Compound  Space group  Functional  Calculated energy gap [eV]
Li₄Hg₂Al₂SiS₉  C2  r2SCAN  2.37
LiSc₂Ti₂N₅  C2  HSE06  1.29